First-principles data

Crystal & Symmetry & Theory & Magnetization M [μB/atom] \\
\hline
cubic Ta₄ZrHf & F4̄3m, #216 & r2SCAN & 0.31 \\